DFT results

With DFT-r2SCAN, we obtain for Ir4Ni (I4/m, No. 87) a cell volume per atom of 14 Å³ per atom.
Calculations on RhLaGeO (P4/nmm, No. 129) with DFT-r2SCAN yield a cell volume per atom of 19 Å³ per atom.